compound & space group & case & method & remark & result \\
\hline
CNNbTa & R3m & - & optB88-vdW & - & density of states within about 0.2 eV of the Fermi level 0.290 states/eV per atom; mean Fermi velocity 7.790 10⁵ m/s \\
Hf$_{2}$MoPb$_{2}$Zr & Immm & - & GGA-PBE & - & density of states within about 0.2 eV of the Fermi level 0.528 states/eV per atom \\
Li2PdAl & F-43m & (110) surface, 8.6 Å film & GGA-PBE & doubtful & density of states within about 0.2 eV of the Fermi level 0.458 states/eV per atom \\
CN$_{2}$Zr$_{3}$(001) & I4/mmm & 13.8 Å film & r²SCAN & - & density of states within about 0.2 eV of the Fermi level 0.255 states/eV per atom \\
NiSi2 & Fm-3m & (110) surface, 9.5 Å film & r²SCAN & - & density of states within about 0.2 eV of the Fermi level 0.287 states/eV per atom \\
Au (gold) & Fm$\bar{3}$m & (111) surface plane, 9.5 Å film & PBE+D4 & - & density of states within about 0.2 eV of the Fermi level 0.307 states/eV per atom \\
AuCuIn$_{4}$(100) & I422 & 13.6 Å film & GGA-PBEsol & doubtful & density of states within about 0.2 eV of the Fermi level 0.469 states/eV per atom \\
ZnSiP$_{2}$ (zinc silicon phosphide) & R3m & - & GGA-PBE & - & density of states within about 0.2 eV of the Fermi level 0.133 states/eV per atom \\
CuO$_{2}$Sn & P4mm & ultrathin sheet, 2 layers & PBE+D3(BJ)+U & doubtful: the k-mesh, or the interpolation on it, may be too coarse & density of states within about 0.2 eV of the Fermi level 0.367 states/eV per atom \\
lacunar spinel GaS$_{8}$V$_{4}$(001) & F$\bar{4}$3m & 14.4 Å film & GGA-PBEsol & - & density of states within about 0.2 eV of the Fermi level 0.527 states/eV per atom; spin polarisation near the Fermi level 13.01 %; largest spin moment on one atom 1.105 μB \\
corundum-type titanium(III) oxide(0001) & R$\bar{3}$c & 7.0 Å film & GGA-PBEsol & - & density of states within about 0.2 eV of the Fermi level 1.218 states/eV per atom \\
Ga$_{2}$Zr(010) & Cmmm & 13.0 Å film & GGA-PBEsol & - & density of states within about 0.2 eV of the Fermi level 0.353 states/eV per atom \\
CrO$_{4}$Ti(010) & Cmmm & 6.5 Å film & GGA-PBE & - & density of states within about 0.2 eV of the Fermi level 0.331 states/eV per atom; spin polarisation near the Fermi level 100 %; largest spin moment on one atom 1.978 μB \\
orthorhombic platinum silicide(001) & - & 8.9 Å film & GGA-PBE & - & density of states within about 0.2 eV of the Fermi level 0.423 states/eV per atom \\
O$_{4}$PbRu(100) & P$\bar{4}$2$_{1}$m & 9.5 Å film & LDA & - & density of states within about 0.2 eV of the Fermi level 0.438 states/eV per atom \\
NbC & P63/mmc & - & revPBE & - & density of states within about 0.2 eV of the Fermi level 0.464 states/eV per atom; mean Fermi velocity 5.808 10⁵ m/s \\
B11 ZrAg & P4/nmm & (110) surface, 7.3 Å film & rev-vdW-DF2 & - & density of states within about 0.2 eV of the Fermi level 0.970 states/eV per atom \\
Ge$_{2}$NiRu(001) & P2$_{1}$ & 4.7 Å film & GGA-PBEsol & doubtful & density of states within about 0.2 eV of the Fermi level 0.464 states/eV per atom \\
LaIrSi3 & I4mm & (100) surface, 6.4 Å film & GGA-PBEsol & - & density of states within about 0.2 eV of the Fermi level 0.386 states/eV per atom \\
Ag$_{5}$In$_{3}$ & P$\bar{3}$m1 & - & LDA & - & density of states within about 0.2 eV of the Fermi level 0.351 states/eV per atom \\
CoHfNiSi$_{2}$ & I$\bar{4}$m2 & - & AM05 & - & density of states within about 0.2 eV of the Fermi level 0.752 states/eV per atom \\
BP (boron phosphide) & - & (10$\bar{1}$0)-oriented film, about 8 Å thick, with Al for the outermost B & GGA-PBE & - & density of states within about 0.2 eV of the Fermi level 0.275 states/eV per atom \\
AuPdSn$_{8}$(010) & C222 & 17.4 Å film & GGA-PBEsol & doubtful & density of states within about 0.2 eV of the Fermi level 0.450 states/eV per atom \\
BaCuO$_{3}$Sr(010) & Imm2 & 6.0 Å film & LDA & - & density of states within about 0.2 eV of the Fermi level 0.363 states/eV per atom \\